DFT results

La3Ru2Ga4 (C2/m, no. 12) / r2SCAN / C_abs/V of a small sphere in water (400–700 nm): 15 μm²/μm³ / C_abs/V of a small sphere in water (700–1350 nm): 5.3 μm²/μm³
BiSb2 (P-3m1, no. 164) / r2SCAN+rVV10 / C_abs/V of a small sphere in water (400–700 nm): 7.1 μm²/μm³ / C_abs/V of a small sphere in water (700–1350 nm): 2.2 μm²/μm³
TiTe2 (R-3m, no. 166) / r2SCAN+rVV10 / C_abs/V of a small sphere in water (400–700 nm): 12 μm²/μm³ / C_abs/V of a small sphere in water (700–1350 nm): 8.6 μm²/μm³
RhPdCuSn (F-43m, no. 216) / r2SCAN / C_abs/V of a small sphere in water (400–700 nm): 24 μm²/μm³ / C_abs/V of a small sphere in water (700–1350 nm): 7.4 μm²/μm³